Compound & Symmetry & System & expt. & Functional & Remark & Result \\
\hline
CaFCl & P3m1 & sheet, 1 layer & - & PBE+D3(BJ) & doubtful & ionization potential 6.12 eV \\
Mn$_2$ZnAl (110) surface & P4/mmm & 7.7 Å film & - & PBEsol & - & surface energy 2.06 J/m2 \\
SnSeO$_4$ & Pnma & In$_\text{Sn}$ defect, 1 in 4 & - & BLYP & doubtful: it includes the strain energy of another functional's geometry & substitution energy 0.92 eV \\
BaHfN$_2$ (11$\bar{2}$0) surface & R3m & 9.1 Å film & - & PBEsol & - & ionization potential 2.93 eV \\
BaSe & I4/mmm & neutral V$_\text{Se}$ defect, under -0.75% of biaxial strain in the (001) plane, 32-atom cell & - & HSE03 & doubtful & net spin moment of the cell 2 μB \\
SrCaSi (010) surface & Pnma & 9.8 Å film & - & PBEsol & - & surface energy 0.79 J/m2 \\
In$_3$Ga$_2$AlN$_6$ & P3m1 & neutral V$_\text{N}$ defect (site 2 of 6), 36-atom cell & - & PBEsol & doubtful & net spin moment of the cell 0.124 μB; largest spin moment on one atom 0.009 μB \\
cubic AlAs (110) surface & - & 8.0 Å film & AlAs (F-43m): electron affinity 3.5 eV (approximate value) & HSE06 & - & electron affinity 4.04 eV \\
Bi$_3$SbSeTe$_5$ & - & neutral Se$_\text{Bi}$ defect (site 1 of 3) in a sheet, 20-atom cell & - & PBEsol & doubtful & work function 5.15 eV \\
SnSi$_3$CGe$_3$ & P3m1 & neutral C$_\text{Si}$ defect (site 1 of 3), 32-atom cell & - & GFN1-xTB (tight binding) & - & density of states within about 0.4 eV of the Fermi level 0.184 states/eV per atom \\
paraguanajuatite (Bi$_2$Se$_3$) & - & Cl$_\text{Se}$ defect (3-fold site), under -1% of biaxial strain in the (0001) plane, 8.33% Cl & - & PBE+D3(BJ) & - & lattice constant a 4.104 Å; lattice constant c 28.78 Å; mean distance from the doped site to its 3 nearest neighbours 2.902 Å; change in volume per atom 0.549 % \\
TiBi2AlO6 & R-3 & - & - & r²SCAN & - & formation energy -2.19 eV/atom \\
minrecordite (CaZnC$_2$O$_6$) & - & Al$_\text{C}$ defect, 1 in 8 & - & r²SCAN & - & net spin moment of the cell 1 μB; largest spin moment on one atom 0.161 μB \\
KAg$_3$H$_2$N$_2$ & R3m & - & - & PBE & doubtful & density of states within about 0.4 eV of the Fermi level 0.250 states/eV per atom \\
TlGa$_3$Ge$_4$Te$_4$ & Cm & sheet, 1 layer & - & PBE+D3(BJ) & - & cleavage energy 0.37 J/m2 \\
ordered In$_{0.5}$GaAl$_{0.5}$O$_3$ & R3 & - & - & AM05 & - & electron effective mass 0.23 m_e \\
CdZn$_2$S$_3$ (100) surface & I$\bar{4}$m2 & 3.9 Å film & - & LDA & - & computed smallest direct gap 2.646 eV \\
PbCdSSe (11$\bar{2}$0) surface & R3m & 4.1 Å film & - & vdW-DF-cx & - & electron affinity 3.17 eV \\
ordered Hf$_{0.5}$Ti$_{0.5}$O$_2$ & P2/c & - & Hf0.5Ti0.5O2 (orthorhombic, Pbcn): optical gap 3.42 eV (film, annealed, indirect allowed transition, XPS Hf:Ti 0.38:0.62, optical absorption) & GW (G0W0@PBE) & - & computed band gap 4.51 eV \\
NiCu4 & C2/m & - & - & LDA & - & lattice constant a 8.207 Å; lattice constant b 2.476 Å; lattice constant c 6.066 Å; density 9.687 g/cm³; mean distance to the nearest neighbour 2.459 Å; β of the conventional cell 119.5 ° \\
Mg$_3$Sb$_2$ & P$\bar{3}$m1 & - & a = 4.57, c = 7.23 Å (La2O3 type (D5_2)) & PBEsol & - & lattice constant a 4.555 Å; lattice constant c 7.181 Å \\
La$_2$Sb (100) surface & I4/mmm & 9.3 Å film & - & PBE & - & density of states within about 0.2 eV of the Fermi level 1.416 states/eV per atom \\
CoSbO$_4$ (110) surface & Imma & 4.2 Å film & - & vdW-DF & - & electron affinity 5.53 eV \\
SnO$_2$ & - & (001) film, about 8 Å thick, with Hf for the outermost Sn & - & r²SCAN & - & ionization potential 5.36 eV \\
In2GaAl2As5 & R3m & (11-20) surface, 6.2 Å film & - & PBEsol & - & surface energy 0.67 J/m2 \\
BiBr$_3$ & C2/m & sheet, 2 layers & - & rev-vdW-DF2 & - & electron effective mass 0.47 m_e \\
TaMoC$_2$ (11$\bar{2}$0) surface & P$\bar{6}$m2 & 8.9 Å film & - & PBEsol & - & surface energy 3.30 J/m2 \\
beta-TaNO (010) surface & - & 7.6 Å film & - & r2SCAN+D3(BJ)-ATM & - & ionization potential 3.21 eV \\
GeSc$_4$Te$_7$ & P$\bar{3}$m1 & neutral V$_\text{Sc}$ defect (site 2 of 2), 36-atom cell & - & LDA & doubtful: the moment doesn't fit the electron count, so bands are partly filled on this k-mesh & net spin moment of the cell 0.748 μB; largest spin moment on one atom 0.203 μB \\
wurtzite AlN (10$\bar{1}$0) surface & - & 10.8 Å film & - & RPBE & doubtful: it includes the strain energy of another functional's geometry & surface energy 2.04 J/m2 \\
Ag$_2$Nb$_2$N$_3$F$_3$ & C2 & Co$_\text{Ag}$ defect (next to 3 F and 2 N), 25% Co & - & r2SCAN+rVV10 & - & net spin moment of the cell 2 μB; largest spin moment on one atom 1.773 μB \\
La$_3$AgGeS$_7$ & P6$_3$ & - & - & PET-MAD-S 1.6+D3(BJ) (machine-learned potential) & - & formation energy -1.86 eV/atom \\